compound & symmetry & functional & density of states within about 0.2 eV of the Fermi energy [states/eV per atom] \\
\hline
Ni-Au-Sn compound Ni₅AuSn₂ & Amm2 & DFT-PBEsol & 0.592 \\